DFT results

## YSr₂O₃ (space group #164), P3m1 ordering, 17% unlike pairs
SevenNet-l3i5 (machine-learned potential) results
energy relative to the P-3m1 order with 33% unlike pairs: -18.60 meV/atom